Calculations on the Eu(Sr) defect in BaSrMgSi2O7 (P2_1) with r2SCAN with HSE06 band edges yield a transition level above valence band (+1/0) of 3.16 eV and a transition level below conduction band (+1/0) of 3.14 eV. Calculations on the Li(Sr) defect in Sr2SmSbO6 (P2_1/c) with r2SCAN with HSE06 band edges (remark: 4f levels left out) yield a transition level above valence band (0/-1) of 1.09 eV and a transition level below conduction band (0/-1) of 4.54 eV.